Simulation summary

- tetragonal Ti2Ag (I4/mmm, no. 139), neutral antisite Ti on the Ag sublattice, (001)-oriented, in-plane biaxial strain of +2%, supercell size 27 atoms: DFT-PBEsol average DOS within approximately ±0.4 eV of the Fermi level 0.892 states/eV per atom
- monoclinic ordered W0.5Mo0.5Te2 (Cm, no. 8), nanosheet, 2-layer: rev-vdW-DF2 (remark: doubtful) hole effective mass (harmonic mean over directions) 0.561 m0
- CoFe (Pm-3m), (110) surface, 8.0 Å film: MACE-MPA-0 (machine-learned potential) surface energy γ 2.43 J/m^2
- KNdTe2 (R-3m), (11-20) surface, 4.6 Å film: DFT-PBEsol E_vac − EF 4.59 eV
- orthorhombic Hf2ZrSnO8 (Fmm2, no. 42), neutral O vacancy (3-fold site), supercell size: 24 atoms: DFT (LDA) (remark: doubtful: a label or description may not fit the structure that was computed) computed largest Eg near the Fermi energy 2.577 eV, computed HOMO-LUMO gap 2.577 eV
- (100)-oriented ε-Cu3Sn surface (Pmmn, no. 59), film thickness 8.4 Å: DFT (LDA) mean nearest-neighbour (NN) spacing 2.561 Å, slab thickness d between the centres of the outermost atoms 6.708 Å, closest atom–atom distance 2.511 Å
- GaAlSb2 (Cm), (010) surface, 8.4 Å film: DFT-PBE mean nearest-neighbour (NN) spacing 2.759 Å, slab thickness d between the centres of the outermost atoms 6.300 Å, closest atom–atom distance 2.687 Å
- Na2HgSn (F-43m), neutral Hg vacancy, 32-atom cell: revPBE+D3(BJ) average DOS within approximately ±0.4 eV of the Fermi level 0.220 states/eV per atom